AlVO3 in R-3
functional: r²SCAN+U
remark: without LO-TO splitting
maximum zone-center phonon frequency (no LO-TO splitting): 737 1/cm

Ti3ZnO in No. 63
functional: DFT-r2SCAN
London magnetic penetration depth of the defect-free crystal: 70 nm
intrinsic coherence length ξ0 (r²SCAN, SOC-corrected where applicable): 542 nm
product λ⟨ω²⟩ of EPC constant and mean square phonon frequency in r2SCAN, with any SOC correction: 356 meV²
α²F-weighted log-average phonon energy from r2SCAN, including any correction for SOC: 23.9 meV

zincblende AlP in No. 216
functional: DFT-r2SCAN
phonon thermal conductivity κph in the direction where it is highest, from the Boltzmann equation with r2SCAN at 300 K: 106.58 W/mK
r2SCAN gain in phonon thermal conductivity at 300 K with all elements monoisotopic: 0 %

Ni2NbGa in No. 194
functional: DFT-r2SCAN
shear modulus G: 87 GPa
elastic modulus (E): 229 GPa

MgFe2 in No. 227
functional: DFT-r2SCAN
crystal density: 5.18 g/cc
signed distance to the hull of all other phases (positive above): 158 meV per atom
cohesive energy per atom: 3.52 eV per atom
N(EF): 0.80 per eV per atom

orthorhombic BaCl2 in No. 62, (102) surface
functional: r²SCAN+rVV10
surface energy per unit area: 0.45 J m⁻²

Ag2CdGeTe4 in No. 82
functional: DFT-HSE06
HSE06 conduction-band complexity factor: 0.8
minimum eigenvalue of the electron effective mass tensor at the HSE06 level: 0.09 m₀
maximum eigenvalue of the electron effective mass tensor at the HSE06 level: 0.09 m₀
minimum same-k energy spacing from the lowest conduction band to the next near the conduction band minimum in HSE06: 1.48 eV
assured electron Fermi-surface complexity factor Nv*K* at the HSE06 level: 0.8
assured DOS mass md* for electrons from HSE06: 0.08 m₀

ScVO2(SeO3)2 in No. 14
functional: DFT-HSE06
calculated VBM–CBM gap: 4.07 eV

GaBi2Te in No. 123
functional: r²SCAN+rVV10
net spin moment: 0.00 μ_B/atom

Sc4RuAl3 in No. 123
functional: linear response in r²SCAN
electron-phonon mass enhancement parameter λ: 0.16

CaIn5O8 in No. 216
functional: DFT-r2SCAN
shear modulus G: 42 GPa
elastic modulus (E): 113 GPa

fcc Pb, spin-orbit: if heavy
functional: Eliashberg theory (on r²SCAN's linear response, with PBEsol's spin-orbit correction)
intrinsic coherence length ξ0 (r²SCAN, SOC-corrected where applicable): 44 nm
r2SCAN Fermi-surface spread of the superconducting gap Δk, including any spin-orbit correction: 20 %
product λ⟨ω²⟩ of EPC constant and mean square phonon frequency in r2SCAN, with any SOC correction: 52 meV²